First-principles data

isolated neutral Cr–Mn atom pair, lowest electronic state found, classical scattering by the repulsive part of the potential, by centre-of-mass energy
functional: scalar-relativistic MP2
remark: not checked against measurements; less sure, as one determinant describes the pair poorly; far from CCSD(T), as second order isn't enough
MTCS at 100 eV: 2.77 Å²
MTCS at 300 eV: 1.77 Å²
MTCS at 1000 eV: 0.993 Å²
MTCS at 3000 eV: 0.511 Å²